formula, symmetry, theory, optical absorption per unit volume of a small spherical particle in water between 400 and 700 nm [μm²/μm³], optical absorption per unit volume of a small spherical particle in water between 700 and 1350 nm [μm²/μm³]
orthorhombic TiBi4, No. 72, r2SCAN+rVV10, 11, 3.9
hexagonal HfTiBiAs, No. 187, r²SCAN, 11, 5.8
cubic SrGaF6, No. 225, r²SCAN, 2.6, 0.60
SrCu3Rh4O12, Im-3, r2SCAN+U, 13, 6.2
orthorhombic PdPt4, No. 71, r²SCAN, 11, 2.0
tetragonal Zr4NiGa, No. 97, r²SCAN, 16, 4.4
cubic ZrFe4Ni, No. 216, r²SCAN, 15, 3.3
BaPdGe2, Pmmn, r²SCAN, 15, 7.3
orthorhombic YAuAl3, No. 62, r²SCAN, 11, 4.4
rhombohedral BaPdCu2, No. 160, r²SCAN, 23, 7.6
hexagonal Y4SnC2Bi, No. 187, r²SCAN, 23, 5.8
CaLa2Te3, Immm, r2SCAN+rVV10, 11, 23
LaAl3, P63/mmc, r²SCAN, 12, 3.1
BaMg4Ag2Au, R-3m, r²SCAN, 20, 4.0
rhombohedral Bi7Sb3, No. 160, r2SCAN+rVV10, 7.3, 2.2
monoclinic CaRhIrP2, No. 12, r²SCAN, 17, 7.6
tetragonal Ni2Si, No. 129, r²SCAN, 17, 4.6
orthorhombic BaIrZn2, No. 63, r²SCAN, 18, 6.8
tetragonal BaIr2P2, No. 139, r²SCAN, 15, 9.3
orthorhombic YAg5Ga7, No. 44, r²SCAN, 12, 2.8
VFeIr2, P4/mmm, r²SCAN, 7.1, 3.2
orthorhombic SrLaAu, No. 63, r²SCAN, 33, 5.3
hexagonal Zr5AgPb3, No. 193, r²SCAN, 14, 5.3
Zr5Bi3S, P63/mcm, r²SCAN, 17, 4.1
trigonal BaSrCa2In2, No. 164, r²SCAN, 30, 7.4
tetragonal HfIr2Si2, No. 129, r²SCAN, 12, 6.5
trigonal Hf3ZrAs2P2, No. 156, r²SCAN, 16, 5.3
orthorhombic ordered YGa1.5Al1.5, No. 47, r²SCAN, 9.1, 4.7
hexagonal MoNi3Pd3, No. 176, r²SCAN, 9.4, 2.7
cubic Fe3RhO, No. 221, r²SCAN, 13, 5.0
monoclinic RuRhPt2, No. 8, r²SCAN, 7.0, 1.3
orthorhombic Ta7Nb5, No. 65, r²SCAN, 16, 4.1